First-principles data

Calculations on a Zn atom (bonded to 4 O; 1.99 Å from the defect) at an O vacancy (charge 0; the missing O was bonded to 1 In, 1 Ga and 2 Zn; nearest metals Ga at 1.7 Å, In at 1.9 Å, Zn at 2.0 Å, Zn at 2.6 Å and Ga at 2.8 Å) in amorphous In-Ga-Zn oxide (In:Ga:Zn = 2:1:3) with HSE06 on r2SCAN geometries (remark: such values missed their lab check; a learned potential made the glass; it may ionize in a larger cell) yield a ⁶⁷Zn quadrupole coupling constant (C_Q) of 28.3 MHz. With ωB97X-D3(BJ), we obtain for gaseous CH2FCH=CH2⁻ (doublet, in loosely held pieces, anion of: 3-fluoropropene) (remark: the ion is at best metastable) a shortest C–H interatomic distance of 1.087 Å, a shortest C-C distance of 1.385 Å and a shortest C–F interatomic distance of 2.999 Å. Calculations on gaseous Ir(PF3) (name: (trifluorophosphine)iridium) with ωB97X-D3(BJ) yield a ZPVE of 0.288 eV, a lowest harmonic wavenumber ν̃_min of 146 1/cm and a highest vibrational frequency in the harmonic approximation of 931 1/cm. Calculations on one NH3 molecule in fluorosilicate glass (SiOF) with 7% F (modelled as Si36F8O68) (at one cell's bottleneck, in a ring of 8 Si and 8 O atoms, centred 1.71 Å from the nearest atom of the undisturbed glass, closest contact H to O 2.15 Å) with r2SCAN+rVV10 (remark: not checked against measurements; the glass is a bond-switching model; a lower path may be missing) yield a permeation energy barrier ΔE_perm (top of the easiest pathway through the glass, with the free gas as zero) of 0.45 eV, a diffusion activation energy ED (maximum along the most favourable pathway through the glass, measured from the most stable site) of 1.06 eV and a zero-point vibrational energy correction to the permeation barrier height of 0.11 eV. With HSE06, we obtain for chromium at an interstitial site in rutile O2Ti in P42/mnm (remark: a lower state may be missing; less sure for a partly filled d or f shell; an unsure finite-size correction; the host's gap is unsure; this method missed its lab check) a transition level ε(+6/+4) measured from the VBM of 0.71 eV and a transition level ε(+6/+4) measured down from the CBM of 2.69 eV. Calculations on the reaction Si-O + H2O → Si-OH + H-O of one molecule with one Si-O bond in vitreous Y2Si2O7 (one reaction site chosen for a low transition state: 1.57 Å bond, attacked Si 4-fold coordinated by O, leaving O linked to 1 Si and 1 Y at 139° from the bond) with r2SCAN+rVV10 (remark: this method missed its lab check on reaction energies; a learned potential made the glass; other bonds change too; the search is unsure in glasses with a metal; the attacked bond doesn't fully break; includes a lasting rearrangement of the glass) yield a free energy change of the reaction at 25 °C with every gaseous species at 1 bar of 0.16 eV, a free energy change of the reaction at 400 °C with every gaseous species at 1 bar of 0.83 eV and a free energy change of the reaction at 900 °C with every gaseous species at 1 bar of 1.69 eV. With LDA, we obtain for Er-substituted GaN in the zinc blende structure, with an Er cation site fraction of 33.3% (fully relaxed Ga32Er16N48 supercell, one special quasi-random structure) (remark: not checked against measurements) a total energy difference with respect to the wurtzite phase of 64.0 meV per formula unit. With rev-vdW-DF2, we obtain for cleavage of hydrogen from surface-bound CH3CHCH, with CH3CCH and H both staying adsorbed, on Al3Ti(110) terminated by aluminum (remark: not checked against measurements) a reaction energy with each species adsorbed separately of -0.03 eV. With ωB97X-D3(BJ), we obtain for the transition state of the gas-phase ligand exchange BCl3 + Al(N(CH3)2)3 → BCl2N(CH3)2 + Al(N(CH3)2)2Cl (step 2 of the 2-step singlet mechanism) an imaginary-mode wavenumber (magnitude) of 205 1/cm and a net Hirshfeld charge on the first reactant moiety of -0.12 e. Calculations on a free-standing (-101) slab of monoclinic (P21/c) HfO2 with 8 cation layers (NH3 coverage of 1 per 35 Å² on each side) with PBEsol on r2SCAN+rVV10 geometries (remark: not checked against measurements) yield a specific surface energy (mean of both faces, relative to the crystal and free NH3 at 0 K) of 0.94 J m-2, a relative energy ΔE taking the bulk m-phase (P21/c) and isolated NH3 at 0 K as zero of 254.1 meV per cation and an E_ads per NH3 on the clean slab (negative if exothermic) of -1.205 eV. Calculations on a complex of boron on a lattice site and a monovacancy in diamond (C) (charge 0, spin 1/2, about Cs symmetry, nucleus: C with 4 C at 1.54 to 1.56 Å, 2.44 Å from the atom with the most spin, mean of 2 alike, the lower in isotropic coupling's size of 2 such) with r2SCAN on HSE06 geometries (remark: may be spin-contaminated) yield a spin-up minus spin-down electron count in the atom's Voronoi cell of 0.030 electrons. With ωB97M-V//r2SCAN+rVV10, we obtain for TiBr4 adsorbed on α-cristobalite SiO2(101) with 2.4 –OSi(CH3)3 and 2.4 –OH per nm² (coverage 0.61 × 10¹⁴ cm⁻², molecular state) (remark: not checked against measurements; distant slab atoms move, so it may depend on the cell's size; one of several forms of this termination) an adsorption energy, defined as E(adsorbate/surface) − E(surface) − E(free adsorbate) of -0.73 eV.